Computed values

Calculations on a (110)-oriented film of Al3Cu4W (about 8 Å thick, with Pt for the outermost Al) with optB86b-vdW yield a density of states within about 0.2 eV of the Fermi level of 0.481 states/eV per atom.

With GGA-PBEsol, we obtain for Ga3AlAuCu3Zr4 [R3m] a density of states within about 0.4 eV of the Fermi level of 0.213 states/eV per atom, a shear modulus (Hill average) of 59.74 GPa, a Young's modulus (Hill average) of 154.5 GPa, a highest zone-centre vibration of the computed cell of 320.1 cm⁻¹, an energy of mixing from Zr4Au4AlGa3 and Zr4Cu4AlGa3 in the P-43m structure of 11.47 meV/atom and a Poisson's ratio (Hill average) of 0.293.